Computed values

| Crystal | Symmetry | Theory | Result |
|---|---|---|---|
| hexagonal TlZr2N | P63/mmc | DFT-HSE06 | mean free path above which phonons carry half of the heat at 300 K (Boltzmann transport, HSE06) 26.1 nm; relative contribution of four-phonon processes to the scattering of heat-carrying modes at 300 K, from the Boltzmann transport equation with HSE06 6.7 % |
| monoclinic PtYF7 | P21/c | r²SCAN0 | formation enthalpy -2.96 eV atom⁻¹ |